Calculations on Pt3Sn(111) on BN(110) (zinc blende structure) with r2SCAN+rVV10 (remark: this method failed its lab check) yield a work of interfacial separation per unit area of 0.98 J/m2, a W_adh (upper limit 2 × metal surface energy) of 0.98 J/m2 and an equilibrium contact angle of 115 °.